a free-standing (101) film of 8 cation layers cut from polar orthorhombic (Pca21) ZrO2, polar axis c, with 2 H2O taken up on each face and 1 × (H⁺ taken off on the positive face and H⁺ added on the negative face) per 37 Å² cell
functional: r2SCAN+rVV10
remark: not checked against measurements
mean cation Bader charge in cation layer 1 (counted from the polarization's positive face): 2.66 e
mean cation Bader charge in cation layer 2 (counted from the polarization's positive face): 2.68 e
mean cation Bader charge in cation layer 3 (counted from the polarization's positive face): 2.68 e
mean cation Bader charge in cation layer 4 (counted from the polarization's positive face): 2.68 e
mean cation Bader charge in cation layer 5 (counted from the polarization's positive face): 2.68 e
mean cation Bader charge in cation layer 6 (counted from the polarization's positive face): 2.68 e

vacuum-separated HfO2 (111) slab containing 5 cation planes and constructed from the non-centrosymmetric orthorhombic structure (space group Pca2_1), polar axis [001], HF-covered surfaces (4 HF/45 Å² each)
functional: r2SCAN+rVV10
remark: not checked against measurements
mean cation Bader charge in cation layer 1 (counted from the polarization's positive face): 2.69 e
mean cation Bader charge in cation layer 2 (counted from the polarization's positive face): 2.67 e
mean cation Bader charge in cation layer 3 (counted from the polarization's positive face): 2.66 e
mean cation Bader charge in cation layer 4 (counted from the polarization's positive face): 2.66 e
mean cation Bader charge in cation layer 5 (counted from the polarization's positive face): 2.70 e